ωB97M-V//PBE0-D3(BJ) predicts that the gas-phase reaction Si(CH3)3(N(CH3)2) → SiH(CH3)3 + CH3NCH2 (remark: this method missed its lab check on main-group barriers) has an activation enthalpy at 298 K (one step) of 338.9 kJ/mol.
ωB97M-V//PBE0-D3(BJ) gives the gas-phase reaction SiH3(iBu) → SiH2 + isobutane (remark: this method missed its lab check) an activation enthalpy at 298 K (one step) of 292.3 kJ/mol, a Gibbs energy of activation at 298 K and 1 bar (one step) of 291 kJ/mol, a Gibbs energy of activation at 500 K and 1 bar (one step) of 291 kJ/mol and a Gibbs energy of activation at 700 K and 1 bar (one step) of 290 kJ/mol.
r2SCAN-D4//ωB97X-D3(BJ) predicts that the gas-phase protolysis GeH4 + HI → GeH3I + H2 (remark: the same calculation in ωB97M-V missed its lab check on activation energies) has an activation enthalpy at 298 K (from separated reactants, singlet path) of 147.8 kJ/mol.
ωB97M(2)//PBE0-D3(BJ) predicts that the gas-phase reaction Cu(dmap)2 + H2 → CuH(dmap) + Hdmap (dmap: 1-dimethylamino-2-propoxo) (remark: not checked against measurements; the saddle lies below the separated products; oxidative addition wasn't searched) has an activation enthalpy at 298 K (one step, from separated reactants) of 111.4 kJ/mol.
ωB97M-V//ωB97X-D3(BJ) gives the gas-phase protolysis Cu(acac)2 + HCl → Cu(acac)Cl + Hacac (Hacac: acetylacetone (enol), acac: acetylacetonate) (remark: this method missed its lab check on activation energies) an activation enthalpy at 298 K (from separated reactants, doublet path) of 21.4 kJ/mol.
r2SCAN-D4//ωB97X-D3(BJ) predicts that Ru(CO)₃ + H₂O → RuH(OH)(CO)₃ (gas phase, oxidative addition) (remark: the same calculation in ωB97M-V missed its lab check on activation energies) has an activation enthalpy at 298 K (from separated reactants, singlet path) of -27.0 kJ/mol.
PBE0-D3(BJ)//ωB97X-D3(BJ) predicts that the gas-phase ligand exchange Si(CH3)3(N(CH3)2) + AlH3 → SiH(CH3)2(N(CH3)2) + AlH2(CH3) (remark: not checked against measurements) has an activation enthalpy at 298 K (from separated reactants, singlet path) of 54.4 kJ/mol.
ωB97M(2)//PBE0-D3(BJ) gives the gas-phase reaction Al(iBu)Cl2 → AlHCl2 + Me2C=CH2 (remark: the same calculation in ωB97M-V missed its lab check) an activation enthalpy at 298 K (one step) of 122.8 kJ/mol.
ωB97M-V//PBE0-D3(BJ) predicts that the gas-phase reaction ZrH4 + H2S → ZrH3(SH) + H2 (remark: not checked against measurements; the reactants first form a complex; the barrier from the reactants' complex may be much higher) has an activation enthalpy at 298 K (one step, from separated reactants) of -24.0 kJ/mol, a Gibbs energy of activation at 298 K and 1 bar (one step, from separated reactants) of 9 kJ/mol, a Gibbs energy of activation at 500 K and 1 bar (one step, from separated reactants) of 32 kJ/mol and a Gibbs energy of activation at 700 K and 1 bar (one step, from separated reactants) of 55 kJ/mol.
PW6B95-D3(BJ)//ωB97X-D3(BJ) predicts that TiCl₄ + SiH₄ → Ti(SiH₃)Cl₃ + HCl (silylation, gas phase) (remark: not checked against measurements) has an activation enthalpy at 298 K (from separated reactants, singlet path) of 182.2 kJ/mol.
PBE0-D3(BJ)//ωB97X-D3(BJ) gives the gas-phase oxidative addition Rh(C2H4)Cp + H2O → RhH(C2H4)Cp(OH) (remark: the same calculation in ωB97M-V missed its lab check on activation energies) an activation enthalpy at 298 K (from separated reactants, singlet path) of 29.7 kJ/mol.
PBE0-D3(BJ)//ωB97X-D3(BJ) gives the gas-phase abstraction Ir(EtCp)(cod) + CH3 → Ir(cyclo[C(CH2CH2)CHCHCHCH])(cod) + CH4 (cod: 1,5-cyclooctadiene) (remark: the same calculation in ωB97M-V missed its lab check on activation energies) an activation enthalpy at 298 K (from separated reactants, doublet path) of 39.1 kJ/mol.
r2SCAN-D4//PBE0-D3(BJ) predicts that the gas-phase reaction SnMe4 + H2O → SnMe3(OH) + CH4 (remark: not checked against measurements; the barrier from the reactants' complex may be much higher) has an activation enthalpy at 298 K (one step, from separated reactants) of 117.8 kJ/mol.
PW6B95-D3(BJ)//ωB97X-D3(BJ) predicts that the gas-phase reaction CoCp2 + Si(OH)4 → Co(OSi(OH)3)Cp + CpH (second reactant: a molecular model of a silanol, in a model with no Si-H; surface modeled: silica) (remark: not checked against measurements; part of the path wasn't followed, so the barrier may be higher) has an activation enthalpy at 298 K (from separated reactants, doublet path) of 90.6 kJ/mol.
ωB97M(2)//PBE0-D3(BJ) predicts that the gas-phase reaction SiH3(iBu) → SiH4 + Me2C=CH2 (remark: not checked against measurements) has an activation enthalpy at 298 K (one step) of 302.3 kJ/mol.
ωB97M-V//ωB97X-D3(BJ) predicts that the gas-phase protolysis Ir(EtCp)(chd) + N2H4 → Ir(NH2NH)(chd) + EtCpH (EtCpH: 1-ethylcyclopentadiene, chd: 1,3-cyclohexadiene) (remark: this method missed its lab check on activation energies; the saddle lies below the separated products) has an activation enthalpy at 298 K (from separated reactants, singlet path) of 162.8 kJ/mol.